Simulation summary

Task: estimate the r2SCAN with HSE06 band edges result for F_O in kyanite (Al2SiO5) (space group P-1, No. 2) (Wyckoff 2i, x = 0.32, y = 0.12, z = 0.32, growth conditions giving the defect its lowest formation energy) (remark: further charges may be stable).
Answer: defect formation energy ΔHD,q (q = +1, EF = EV) -3.19 eV and defect formation energy ΔHD,q (q = -1, EF = EV) 10.99 eV

Q: What does r2SCAN with HSE06 band edges give for Ge-site vanadium in Pb3GeO5 (space group P21, No. 4) (Δμ at the growth limit of lowest defect ΔHf) (remark: further charges may be stable)?
A: The midgap formation energy is -0.33 eV.